## hexagonal MoWS4 (No. 187), neutral vacancy on the S sublattice (next to 3 Mo), 24-atom cell, from the pure elements
rev-vdW-DF2 results
remark: doubtful: it includes the strain energy of another functional's geometry
ΔEf: 3.14 eV

## rhombohedral HfZrCN (11-20) surface (No. 160), 9.7 Å film
GGA-PBEsol results
electron work function: 3.26 eV